Simulation summary

r²SCAN+rVV10//rev-vdW-DF2 gives Ru(0001): B2* → 2 B* (remark: the same calculation in rev-vdW-DF2 missed its lab check) an E$_{TS}$ − E$_{IS}$, with the adsorbed reactant as initial state of 0.68 eV.

r²SCAN+rVV10//rev-vdW-DF2 gives CH$_3$CHO* → CH$_3$CO* + H* on W(110) (remark: the same calculation in rev-vdW-DF2 missed its lab check) an E$_{TS}$ − E$_{IS}$, with the adsorbed reactant as initial state of 0.24 eV and an E$_{TS}$ − E(gas-phase reactant) of -2.34 eV.

rev-vdW-DF2 predicts that CO$_2$* → CO* + O* on Ni/Si-terminated NiSi(111) (remark: this method missed its lab check) has an E$_{TS}$ − E$_{IS}$, with the adsorbed reactant as initial state of 0.54 eV and an E$_{TS}$ − E(gas-phase reactant) of -0.35 eV.

rev-vdW-DF2 predicts that CH$_3$C(CH)CH$_3$_ad → CH$_3$C(C)CH$_3$_ad + H_ad on Al-terminated γ-TiAl (110) (remark: this method missed its lab check) has an E$_{TS}$ − E$_{IS}$, with the adsorbed reactant as initial state of 0.37 eV.

rev-vdW-DF2 predicts that CH$_3$NH$_2$* → CH$_3$* + NH$_2$* on the Si-terminated C49-TiSi$_2$(021) surface (a < c < b) (remark: this method missed its lab check) has an E$_{TS}$ − E$_{IS}$, with the adsorbed reactant as initial state of 1.47 eV and an E$_{TS}$ − E(gas-phase reactant) of 0.46 eV.

optB88-vdW//rev-vdW-DF2 predicts that the reaction MoO(C2H5)Cl2* → MoO(C2H4)Cl2* + H* on Mo(110) (remark: the same calculation in rev-vdW-DF2 missed its lab check) has an E$_{TS}$ − E$_{IS}$, with the adsorbed reactant as initial state of 0.61 eV.

r²SCAN+rVV10//rev-vdW-DF2 gives the reaction chd* → cyclo[CH2CHCHCHCHCH]* + H* on Si-terminated TiSi(210) (axes b < c < a) (chd: 1,3-cyclohexadiene) (remark: the same calculation in rev-vdW-DF2 missed its lab check) an E$_{TS}$ − E$_{IS}$, with the adsorbed reactant as initial state of 0.64 eV and an E$_{TS}$ − E(gas-phase reactant) of -0.61 eV.

r²SCAN+rVV10//rev-vdW-DF2 gives the reaction cyclo[CCHCHCHCH]* → cyclo[CCHCCHCH]* + H* on N-terminated ε-TaN(10-11) (remark: the same calculation in rev-vdW-DF2 missed its lab check) an E$_{TS}$ − E$_{IS}$, with the adsorbed reactant as initial state of 1.83 eV.

optB88-vdW//rev-vdW-DF2 predicts that Mo(NH$_3$)Br$_4$* → Mo(NH$_3$)Br$_3$* + Br* on the Mo/N-terminated β-Mo$_2$N(001) surface (remark: the same calculation in rev-vdW-DF2 missed its lab check; further bonds break past the saddle) has an E$_{TS}$ − E$_{IS}$, with the adsorbed reactant as initial state of 0.13 eV.

r²SCAN+rVV10//rev-vdW-DF2 predicts that the elementary step Al(N(CH$_3$)$_2$)(C$_2$H$_5$)$_2$* → N(CH$_3$)$_2$* + Al(C$_2$H$_5$)$_2$* on Al$_3$Ta(110) with Al termination (remark: the same calculation in rev-vdW-DF2 missed its lab check) has an E$_{TS}$ − E$_{IS}$, with the adsorbed reactant as initial state of 0.88 eV and an E$_{TS}$ − E(gas-phase reactant) of -1.45 eV.

optB88-vdW//rev-vdW-DF2 predicts that CHCHCHCCCHO* → CCHCHCCCHO* + H* on Rh(211) (remark: the same calculation in rev-vdW-DF2 missed its lab check) has an E$_{TS}$ − E$_{IS}$, with the adsorbed reactant as initial state of 0.50 eV.

r²SCAN+rVV10//rev-vdW-DF2 gives the dissociation step H$_2$(a) → 2 H(a) over Ir(111) with an adlayer of 7.8 CH per nm² (1.03 nm² cell) (remark: the same calculation in rev-vdW-DF2 missed its lab check on clean surfaces' barriers; a stray imaginary mode, so a lower structure may lie near; the saddle is mainly another motion than the bond's breaking) an E$_{TS}$ − E$_{IS}$, with the adsorbed reactant as initial state of 0.22 eV, an E$_a$ of the reverse step, with the products adsorbed apart as the reference of 0.99 eV and an E$_{TS}$ − E(gas-phase reactant) of 0.07 eV.

optB88-vdW//rev-vdW-DF2 gives the reaction COH* → OH* + C* on Co/Si-terminated CoSi(100) (remark: the same calculation in rev-vdW-DF2 missed its lab check) an E$_{TS}$ − E$_{IS}$, with the adsorbed reactant as initial state of 0.94 eV.

optB88-vdW//rev-vdW-DF2 gives the reaction IrH(PF3)2* → IrH(PF3)* + PF3* on Si-terminated IrSi(011) (axes b < a < c) (remark: the same calculation in rev-vdW-DF2 missed its lab check) an E$_{TS}$ − E$_{IS}$, with the adsorbed reactant as initial state of 1.14 eV.

optB88-vdW//rev-vdW-DF2 predicts that the reaction CN* → C* + N* on Al-terminated Al$_3$Ti(110) (remark: the same calculation in rev-vdW-DF2 missed its lab check) has an E$_{TS}$ − E$_{IS}$, with the adsorbed reactant as initial state of 0.91 eV.

optB88-vdW//rev-vdW-DF2 gives SiIOC(CH$_3$)(CHC(CH$_3$)(O))* → SiOC(CH$_3$)(CHC(CH$_3$)(O))* + I* on the Si-terminated (011) surface of MnP-type RhSi (b < a < c) (remark: the same calculation in rev-vdW-DF2 missed its lab check) an E$_{TS}$ − E$_{IS}$, with the adsorbed reactant as initial state of 0.79 eV.

r²SCAN+rVV10//rev-vdW-DF2 predicts that the reaction Ti(NH)I3* → Ti(HI)NI2* on N/Ti-terminated TiN(100) (remark: the same calculation in rev-vdW-DF2 missed its lab check) has an E$_{TS}$ − E$_{IS}$, with the adsorbed reactant as initial state of 2.69 eV.

optB88-vdW//rev-vdW-DF2 gives the reaction Al(N(CH3)2)2(EtCp)* → Al(N(CH3)2)2* + (EtCp)* on Al/Ni-terminated NiAl(110) (remark: the same calculation in rev-vdW-DF2 missed its lab check; an earlier saddle may be higher) an E$_{TS}$ − E$_{IS}$, with the adsorbed reactant as initial state of 0.83 eV and an E$_{TS}$ − E(gas-phase reactant) of -1.89 eV.

RPBE//rev-vdW-DF2 gives the reaction Hf(N(CH3)2)(NH2)* → Hf(HN(CH3)2)(NH)* on Hf/N-terminated HfN(100) (remark: the program warned about an electronic state) an E$_{TS}$ − E$_{IS}$, with the adsorbed reactant as initial state of 1.55 eV.

optB88-vdW//rev-vdW-DF2 predicts that the reaction Ni(dmap)* → Ni(CH3N(CH2)CH2CH(CH3)O)* + H* on Ni-terminated δ-Ni2Si(100) (axes b < a < c) (dmap: 1-dimethylamino-2-propoxide) (remark: the same calculation in rev-vdW-DF2 missed its lab check; the barrier may be too low, as DFT didn't follow the whole path) has an E$_{TS}$ − E$_{IS}$, with the adsorbed reactant as initial state of 1.33 eV.

optB88-vdW//rev-vdW-DF2 predicts that SiH(CH$_3$)$_3$* → SiH(CH$_3$)$_2$* + CH$_3$* on Co(0001) (remark: the same calculation in rev-vdW-DF2 missed its lab check; it probably has a faster way to split) has an E$_{TS}$ − E$_{IS}$, with the adsorbed reactant as initial state of 1.47 eV and an E$_{TS}$ − E(gas-phase reactant) of 0.96 eV.

RPBE//rev-vdW-DF2 predicts that the reaction SiN(C(CH3)(NCH3))(CH3)* → Me-amd* + Si* on Ru/Si-terminated CsCl-type RuSi(110) (Me-amd: N,N'-dimethylacetamidinate) (remark: the barrier may be far too high, as the path may not begin at the reactant's lowest pose) has an E$_{TS}$ − E$_{IS}$, with the adsorbed reactant as initial state of 0.61 eV.

RPBE//rev-vdW-DF2 gives OC(O)CC(O)CF$_2$O* → OC(O)CC(O)CFO* + F* on Cu(111) an E$_{TS}$ − E$_{IS}$, with the adsorbed reactant as initial state of 0.16 eV.

RPBE//rev-vdW-DF2 gives the reaction CH4* → CH3* + H* on Si-terminated tetragonal MoSi2(112) an E$_{TS}$ − E$_{IS}$, with the adsorbed reactant as initial state of 1.59 eV and an E$_{TS}$ − E(gas-phase reactant) of 1.66 eV.

optB88-vdW//rev-vdW-DF2 predicts that AlH(CH$_3$)$_2$Cl* → Al(CH$_3$)$_2$Cl* + H* on Al/Rh-terminated RhAl(110) (remark: the same calculation in rev-vdW-DF2 missed its lab check; a bond is so stretched that an adsorbate may be little more than its pieces) has an E$_{TS}$ − E$_{IS}$, with the adsorbed reactant as initial state of 0.01 eV.

optB88-vdW//rev-vdW-DF2 gives the reaction Si2* → 2 Si* on Si-terminated CoSi2(111) (remark: the same calculation in rev-vdW-DF2 missed its lab check) an E$_{TS}$ − E$_{IS}$, with the adsorbed reactant as initial state of 0.24 eV.

RPBE//rev-vdW-DF2 predicts that the reaction Cu(dmap)2* → Cu(CH3N(CH3)CH2C(CH3)O)(dmap)* + H* on Al-terminated θ-CuAl2(001) precovered with 15.9 Al per nm² (1.83 nm² cell, dmap: 1-dimethylamino-2-propoxide) (remark: an adsorbed state may be short-lived) has an E$_{TS}$ − E$_{IS}$, with the adsorbed reactant as initial state of 1.53 eV.

r²SCAN+rVV10//rev-vdW-DF2 gives HCOOH* → HCO* + OH* on Ni(111) (remark: the same calculation in rev-vdW-DF2 missed its lab check) an E$_{TS}$ − E$_{IS}$, with the adsorbed reactant as initial state of 0.52 eV and an E$_{TS}$ − E(gas-phase reactant) of -0.32 eV.

RPBE//rev-vdW-DF2 gives the reaction HF* → F* + H* on Si-terminated NbSi2(10-12) an E$_{TS}$ − E$_{IS}$, with the adsorbed reactant as initial state of 0.34 eV and an E$_{TS}$ − E(gas-phase reactant) of 0.28 eV.

RPBE//rev-vdW-DF2 predicts that the reaction C2H5* → CH3* + CH2* on Si-terminated Mo3Si(110) has an E$_{TS}$ − E$_{IS}$, with the adsorbed reactant as initial state of 2.18 eV.

optB88-vdW//rev-vdW-DF2 gives the reaction cyclo[CH(SiI2)CHCHCHCH]* → cyclo[CH(SiI)CHCHCHCH]* + I* on Si-terminated TaSi2(10-12) (remark: the same calculation in rev-vdW-DF2 missed its lab check; the surface itself rearranges) an E$_{TS}$ − E$_{IS}$, with the adsorbed reactant as initial state of 0.23 eV.

RPBE//rev-vdW-DF2 predicts that the dissociation of SiI$_2$N(C(CH$_3$)(NCH(CH$_3$)$_2$))(CH(CH$_3$)$_2$)* into SiIN(C(CH$_3$)(NCH(CH$_3$)$_2$))(CH(CH$_3$)$_2$)* and I* on the Si-terminated NiSi$_2$(111) surface has an E$_{TS}$ − E$_{IS}$, with the adsorbed reactant as initial state of 0.46 eV.